## amorphous SiO2 surface bearing 4.1 OH groups per nm², tetrakis(tert-butoxo)hafnium adsorbed on a full inhibitor layer of butylphosphonic acid (bound by BuPO3H2 + OH* → PC4H10O3* + H2O; 3.4 per nm²), less one molecule per cell,, surface cell area 1.45 nm²
rev-vdW-DF2//r²SCAN+rVV10 results
remark: not checked against measurements; one patch of a glass that a learned potential made; the slab has a lower form
adsorption energy for molecular (undissociated) adsorption, negative if favourable: -0.84 eV

## amorphous HfO2 surface bearing 6.7 OH groups per nm², H2 adsorbed on a full inhibitor layer of 3-hexyne (bound by hexyne + H* → C6H11*; 2.5 per nm²), surface cell area 1.19 nm²
HSE06-D3(BJ)//r²SCAN+rVV10 results
remark: r2SCAN+rVV10 missed its lab check on layers' densities and losses; one patch of a glass that a learned potential made
adsorption energy for molecular (undissociated) adsorption, negative if favourable: -0.09 eV